Calculated properties

DD-RSH-CAM run on 3R-indium monoselenide, interstitial Ta (Ta_i) (remark: a lower state may be missing; a charge may not be stable; a further charge may be stable; this method missed its lab check) finished: highest stable charge = 3 e
HSE06-D3(BJ)//r2SCAN+rVV10 run on otherwise clean GaAs(001)-c(4×4)α, reaction C2H5* → H* + C2H4(g) (β-hydride elimination; the group's β H atom goes to a surface Ga atom that is two bonds from its site) at the two atoms of one dimer (Ga-C2H5 and bare As), the dimer is the middle one of its block, 1.28 nm² cell (remark: not checked against measurements) finished: desorption energy of the gaseous product = 0.67 eV
ωB97X-D3(BJ) run on the product complex of the gas-phase protolysis Rh(CH2CHCH2)3 + HN(CH3)2 → Rh(CH2CHCH2)2(N(CH3)2) + CH3CHCH2, singlet finished: H-C distance (bond that the reaction forms) = 1.10 Å, H-C Mayer bond order (bond that the reaction forms) = 0.95
LAK on r2SCAN geometries run on amorphous phase of In-Ga-Zn-O with 5:1:3 cation stoichiometry, In atom (neighbours O at 2.07, 2.09, 2.12, 2.17 and 2.35 Å; nearest metal Zn at 2.95 Å; 4.14 Å from the defect) at an O vacancy (charge +1; the missing O was bonded to 4 In; nearest metals In at 1.9 Å, In at 2.1 Å, In at 2.1 Å, In at 2.5 Å and Zn at 3.2 Å) (remark: not checked against measurements; a learned potential made the glass; the structure isn't a minimum in HSE06; it may ionize in a larger cell; the isotropic part lacks core polarization; this form is never the stable one in HSE06) finished: isotropic ¹¹⁵In hyperfine coupling = 83.0 MHz, principal ¹¹⁵In hyperfine value (smallest in size) = 80.0 MHz, principal ¹¹⁵In hyperfine value (middle in size) = 80.0 MHz, principal ¹¹⁵In hyperfine value (largest in size) = 88.0 MHz
rev-vdW-DF2//r2SCAN+rVV10 run on α-cristobalite SiO2(101) with 4.9 single silanols per nm², etch step (*O)HfF3 + HF(g) + H2O(g) → *OH + HfF4(g) + H2O(g) (HF breaking the last Hf-O back bond, with H2O as the proton's relay; once the site has reacted with 2 HF; Hf in place of the reacting Si atom; the site also has a dative bond to *OH), 1.63 nm² cell (remark: not checked against measurements; the reference surface relaxed to a lower form) finished: reaction energy (from the separated reactants to the separated products) = 0.68 eV, reaction energy (from the separated reactants to the separated products, at the best site found) = 0.57 eV, reaction energy (from the separated reactants to the adsorbed products, before desorption) = -1.26 eV, desorption energy of both gaseous products = 1.94 eV
r2SCAN meta-GGA run on amorphous phase of In-Ga-Zn-O with 3:1:2 cation stoichiometry, Ga atom (bonded to 4 O; 2.55 Å from the defect) at interstitial H (charge -1; as a hydroxyl; nearest metals In at 2.4 Å, In at 2.5 Å, Ga at 2.6 Å, Zn at 2.7 Å and Zn at 2.8 Å) (remark: such values missed their lab check; a learned potential made the glass; metals trap two of the electrons, and in HSE06 such forms are almost never as stable as charge +1) finished: quadrupole coupling C_Q of ⁷¹Ga = -12.4 MHz, field-gradient asymmetry η = 0.42
TASK run on an O vacancy near the interface of SiO2 on the polar faces of 4H-SiC, 0.9 Å into the amorphous SiO2 from interface 1, the Si face, (0001), of 4H-SiC against SiO2, at a site bonded to 2 Si (remark: one site in one model; shallow levels aren't counted) finished: stable charge across the gap of 4H-SiC = 0.00 e
transition-state theory on r2SCAN+rVV10 run on TiN(111) ending in a complete oxygen layer at the would-be nitrogen sites, with every third O atom bonded to H, MoCl5 adsorbed on a full inhibitor layer of trimethoxy(propyl)silane (bound by Si(nPr)(OMe)3 + H* → SiC5H13O2* + CH4O; 1.8 per nm²), less one molecule per cell,, 1.62 nm² cell (remark: not checked against measurements; each molecule is taken to wait as the bound ion; the adsorbed precursor is ionized, so this holds only at about one per cell; with estimated vibrations) finished: Arrhenius activation energy of molecular desorption (400 °C) = 2.33 eV, log10 of the prefactor of molecular desorption in s⁻¹ (400 °C) = 16.8, log10 of the rate constant of molecular desorption in s⁻¹ (250 °C) = -5.6, log10 of the rate constant of molecular desorption in s⁻¹ (400 °C) = -0.6, log10 of the rate constant of molecular desorption in s⁻¹ (550 °C) = 2.6
r2SCAN+rVV10 run on Cs/h-BN free-standing monolayer with a pentagon-heptagon grain boundary, tilt angle 21.8°, homoelemental B-B bonds (one Cs atom), where it lands from above, in a periodic sheet of 96 atoms (remark: the cell has a second, opposite boundary) finished: highest filled level relative to the vacuum (on the atom's side) = -1.74 eV, lowest empty level relative to the vacuum (on the atom's side) = -1.06 eV
PBEsol on rescaled r2SCAN geometries run on copper (Cu) in Fm-3m, cubic, isolated 1.39 nm thick (110) slab, 11 atomic layers (remark: not checked against measurements) finished: excess energy over the bulk crystal (0 K) = 0.191 eV/atom, excess energy per nominal surface area (0 K) = 1.88 J/m²
harmonic transition-state theory on RPBE//rev-vdW-DF2 run on Al(N(CH3)2)2* + TaCl5* → Al(N(CH3)2)2Cl* + TaCl4* on the Al-terminated Al3Ta(110) surface (remark: the program warned about an electronic state) finished: log10 of the backward rate constant in s⁻¹ (300 °C, per site at unit coverages) = -1.5
DD-r2SCAN run on carbon (C) in Fd-3m, cubic, C vacancy (V_C), net spin 1 μB at charge +1 and 0 μB at charge 0 (remark: the spin is unsure; may be a broken-symmetry spin state; such values missed their lab check) finished: emission width at 0 K (electron capture at charge +1) = 0.25 eV, emission width at 0 K (hole capture at charge 0) = 0.25 eV
RPBE on rescaled r2SCAN geometries run on cobalt monosilicide (CoSi) in P213, cubic, isolated 0.76 nm thick (111) slab, 12 atomic layers, unlike faces with the top one Co-terminated and cut 0.71 Å above the next Si layer, 300 K, current along [10-1] (remark: not checked against measurements; functionals differ widely on its moments) finished: ballistic conductance per width = 2.67 G₀/nm, ballistic conductance per cross-sectional area = 0.268 ×10¹⁵ S/m², ratio to the bulk's ballistic conductance per area = 3.55, ratio to the bulk's conductivity (at the same constant relaxation time) = 3.03, share of the ballistic conductance in the majority spin channel = 51 %
r2SCAN-D4/SMD//B3LYP-D4 run on wet-chemical step in which aqueous OH⁻ breaks the Si-F bond on post-halogen-etch silicon (modeled as the cluster Si(SiH3)3-F), 4 further explicit waters, etchant at 1 mol/L, associative path (remark: this method missed its lab check; in ωB97M-V/SMD it lies below a neighboring minimum, so is no barrier from that side) finished: Gibbs energy of the first transition state relative to the separated reactants (Si-O forms and H transfer, 25 °C) = 15.0 kJ/mol
DFT (PBEsol) run on polar o-ZrO2 with 6.25% of the cations replaced by Y and 1.56% of the O sites left vacant as compensation, (111) film at +1% biaxial strain, one quasi-random Zr30Y2O63 cell (remark: not checked against measurements) finished: lattice constant a = 5.282 Å, lattice constant b = 5.086 Å, lattice constant c = 5.119 Å
PBEsol (partly with r2SCAN force constants) + T-matrix and Boltzmann transport run on magnesium oxide (MgO), interstitial Cu (Cu_i), charge +1, no free-carrier scattering, 1e20 defects/cm³ (remark: the same calculation in r2SCAN missed its lab check on dopants that give free carriers; the defect's scattering is probably a little low; may not be converged in the phonon mesh; rough, as an atom is too loosely held to be harmonic) finished: reduction of the lattice thermal conductivity at 300 K = 39 %, added thermal resistivity at 300 K = 12 m K/kW
RPBE on PBEsol geometries run on W in Im-3m, interstitial H at the 1/2⟨111⟩ screw dislocation, Burgers vector 1/2⟨111⟩, line along ⟨111⟩, one defect per 8.2 Å of line (remark: the same calculation in r2SCAN missed its lab check) finished: binding energy to the dislocation (positive if they attract) = 0.46 eV
rev-vdW-DF2//r2SCAN+rVV10 run on Ta(NMe2)5 adsorbed on hydroxylated monoclinic HfO2(-111), with 2.3 terminal OH, 2.3 bridging OH and 2.3 H2O per nm², coverage 0.76 per nm², intact (remark: not checked against measurements) finished: adsorption energy (negative if bound) = -0.74 eV
r2SCAN meta-GGA run on Ga2O3 (amorphous), O atom (bonded to 3 Ga; 2.79 Å from the defect) at interstitial H (charge +1; as a hydroxyl; nearest metals Ga at 2.4 Å, Ga at 2.5 Å, Ga at 3.0 Å, Ga at 3.3 Å and Ga at 3.4 Å) (remark: such values missed their lab check; a learned potential made the glass) finished: quadrupole coupling C_Q of ¹⁷O = 4.02 MHz, field-gradient asymmetry η = 0.12
RPBE run on 9R Li in R-3m (remark: not checked against measurements) finished: ballistic conductance per area (across the (0001) plane) = 0.783 ×10¹⁵ S/m², ballistic conductance per area (across the (10-10) plane) = 0.759 ×10¹⁵ S/m², ballistic conductance per area (across the (11-20) plane) = 0.782 ×10¹⁵ S/m², ballistic conductance per area (across the (10-11) plane) = 0.759 ×10¹⁵ S/m², ballistic conductance per area (mean over all planes) = 0.763 ×10¹⁵ S/m²
rev-vdW-DF2 run on Al(iPr-amd)Cl adsorbed on Al/Co-terminated CoAl(110), iPr-amd: N,N'-diisopropylacetamidinate (remark: the program warned about an electronic state) finished: shortest bond from adsorbate Al to surface Co = 2.31 Å, shortest bond from adsorbate Al to surface Al = 3.13 Å, shortest bond from adsorbate Cl to surface Co = 2.40 Å, Al-C bond length within the adsorbate = 2.36 Å, longest C-C bond length within the adsorbate = 1.53 Å, Al-N bond length within the adsorbate = 1.95 Å
optB88-vdW//rev-vdW-DF2 run on the reaction CH3NH2* → CH3* + NH2* on Ni/Si-terminated NiSi(111) (remark: not checked against measurements) finished: reaction energy (each species adsorbed separately) = -1.15 eV
TASK on r2SCAN geometries run on Si3Ge (P-4m2) with Sb on 4.17% of the Si sites (1.5×10²¹ cm⁻³), ordered alloy, periodic array of neutral dopants, site beside 2 Si and 2 Ge, at the undoped r2SCAN lattice, site symmetry mm2, no spin-orbit coupling (remark: the same calculation in HSE06 missed its lab check; another form is close in energy, and other methods may prefer it; the sampled k-points may miss some valleys) finished: optical effective mass (undoped host with as many electrons in jellium) = 0.450 m_e, unscreened plasma energy (undoped host with as many electrons in jellium) = 2.15 eV
r2SCAN meta-GGA run on amorphous In-Ga-Zn oxide (In:Ga:Zn = 5:1:6), O atom (bonded to 1 In and 2 Zn; 2.80 Å from the defect) at an O vacancy holding one H (charge +1; as H on metal; the missing O was bonded to 2 In and 2 Zn; nearest metals Zn at 1.9 Å, In at 2.0 Å, In at 2.2 Å, Zn at 2.4 Å and Zn at 3.0 Å) (remark: not checked against measurements; a learned potential made the glass; without the cell's charged background, about 0.2 eV higher per unit of positive charge; with the core hole its sign may differ) finished: initial-state O 1s binding-energy shift (relative to its element's mean in the defect-free film) = 0.34 eV, initial-state O 1s binding-energy shift (relative to the same atom without the defect) = 0.10 eV
r2SCAN meta-GGA run on InGaZnO4 in a low-density amorphous state at 5.24 g/cm³, 24 Zn atoms, defect-free, quenched sample 3 (remark: such values missed their lab check; a learned potential made the glass) finished: mean size of the quadrupole coupling C_Q of ⁶⁷Zn (over all) = 29.5 MHz, mean size of the quadrupole coupling C_Q of ⁶⁷Zn (over the 21 bonded to 4 O) = 27.9 MHz
ωB97X-D3(BJ) run on the gas-phase abstraction SnCl2 + SiH3 → SnCl + SiH3Cl finished: Hirshfeld charge on the Sn in the first product = 0.26 e, Si-Cl distance (new bond in the second product) = 2.05 Å, Si-Cl Mayer bond order (new bond in the second product) = 1.13, Hirshfeld charge on the Si in the second product = 0.34 e
r2SCAN+rVV10 run on a-TiO2 (4.1 OH/nm²), reaction O-H* + MoO2Cl2 → O-MoO2Cl* + HCl at a full inhibitor layer of trimethoxy(propyl)silane (bound by Si(nPr)(OMe)3 + H* → SiC5H13O2* + CH4O; 2.0 per nm²), less one molecule per cell,, 1.46 nm² cell (remark: not checked against measurements; one patch of a glass that a learned potential made) finished: transition-state energy (relative to the separated reactants) = -0.23 eV, activation barrier (from the adsorbed state) = 1.01 eV, shift of the transition-state energy by the inhibitor (inhibited less uninhibited surface, each at its best site) = 0.63 eV, reaction energy (from the separated reactants to the adsorbed products) = -0.57 eV, reaction energy (from the separated reactants to the separated products) = -0.12 eV
r2SCAN on r2SCAN+rVV10 geometries run on Ir(111) with one fcc-bound O atom per four top-layer Ir atoms (2×2 periodicity), intact adsorbed CF3COOH, coverage 0.98 per nm² (remark: at best metastable, as a reacted form is lower; a bond of the surface opens) finished: work function with the adsorbate = 6.11 eV
DFT (PBEsol) run on rutile TiO2, (110) film strained 25% of the way to the lattice of IrO2, space group Cmm2, the ideal rutile cell's axes a ≤ b (remark: not checked against measurements; functionals disagree on whether it's polar; undoped rutile TiO2 comes out much too soft) finished: mean polar displacement of Ti along a = 0.000 Å, mean polar displacement of Ti along b = 0.000 Å, mean polar displacement of Ti along c = 0.088 Å
r2SCAN + spin-orbit coupling + Boltzmann transport run on B2 Co1 W2 in Immm, orthorhombic (remark: the same calculation in r2SCAN missed its lab check) finished: electron mean free path at 295 K, as ρλ over the phonon-limited resistivity (along a) = 5.25 nm, electron mean free path at 295 K, as ρλ over the phonon-limited resistivity (along b) = 5.58 nm, electron mean free path at 295 K, as ρλ over the phonon-limited resistivity (along c) = 5.48 nm, current-weighted electron mean free path at 295 K (along a) = 5.57 nm, current-weighted electron mean free path at 295 K (along b) = 6.07 nm, current-weighted electron mean free path at 295 K (along c) = 5.95 nm
optB88-vdW//r2SCAN+rVV10 run on amorphous WO3 with 4.1 × 10¹⁴ OH/cm² (model of W native oxide), reaction MoCl5 → MoCl4* + Cl* at a full inhibitor layer of (dimethylamino)trimethylsilane (bound by SiMe3(NMe2) + H* → SiC3H9* + C2H7N; 2.7 per nm²), 1.46 nm² cell (remark: not checked against measurements; a higher saddle may lie on the way; an unconfirmed saddle; one patch of a glass that a learned potential made) finished: transition-state energy (relative to the separated reactants) = 0.47 eV, activation barrier (from the adsorbed state) = 1.12 eV, shift of the transition-state energy by the inhibitor (inhibited less uninhibited surface, each at its best site) = 1.29 eV
ωB97X-D3(BJ) run on gaseous PHF2, name: difluorophosphine finished: Hirshfeld charge on the P atom = 0.31 e, Hirshfeld charge on the H atom = -0.02 e, Hirshfeld charge on each F atom = -0.14 e